First-principles data

formula & space group & theory & remark & ΔH$_f$ [eV/atom] \\
\hline
ordered VS$_{0.25}$Se$_{0.25}$Te$_{1.5}$ & P3m1 & PET-OMat-S (machine-learned potential) & doubtful: it includes the strain energy of another functional's geometry & -0.4 \\